Calculated properties

r2SCAN+rVV10 predicts that a surface Zn atom (bonded to 2 F and O, and to I of the adsorbate; 1.3 Å below the adsorbate-free surface's top heavy atom) beside reacted SiH2I2 (split into FH2ISi (with F from the slab, with no bond to the surface) and I (on Zn)) on fluorinated wurtzite ZnO(10-10) with 11.9 F per nm² (0.75 nm⁻² coverage) (remark: the surface is metastable, as it has a lower form; other products may be lower) has a shortest Zn–F bond length of 1.95 Å, a longest Zn–F bond length of 2.04 Å, a d_Zn-O of 1.99 Å and a r(Zn_surf–I_ads) of 2.56 Å.